Computed values

* clean (100) surface of TiN, tricarbonyl(trimethylenemethane)ruthenium adsorbed on a full inhibitor layer of dichlorodimethylsilane (bound by SiMe2Cl2 → SiC2H6Cl* + Cl*; 1.7 per nm²), less one molecule per cell,, in-plane cell area 1.78 nm²: r2SCAN+rVV10 (remark: its electronic state is in doubt) shortest distance from the molecule's O to the surface's Ti 2.40 Å, z(Ru, precursor) − z(top heavy atom, undisturbed layer) 1.1 Å, net charge of the adsorbed molecule by Bader charge analysis -0.09 e
* clean C54-TiSi2(001) surface, (cyclopentadienyl)trimethoxohafnium adsorbed, in-plane cell area 1.57 nm²: r2SCAN+rVV10 (remark: the slab has a lower form) shortest distance from the molecule's O to the surface's Ti 1.96 Å, shortest distance from the molecule's Hf to the surface's Si 2.79 Å, largest Hf-O bond stretch on adsorption 14 %, net charge of the adsorbed molecule by Bader charge analysis -0.32 e
* bare TiC(100), tricarbonyl(trimethylenemethane)ruthenium adsorbed on a full inhibitor layer of butanethiol (bound by BuSH → C4H9S* + H*; 2.5 per nm²), 1.21 nm² cell: r2SCAN+rVV10 shortest distance from the molecule's O to the surface's Ti 2.64 Å, z(Ru, precursor) − z(top heavy atom, undisturbed layer) 0.9 Å, net charge of the adsorbed molecule by Bader charge analysis -0.06 e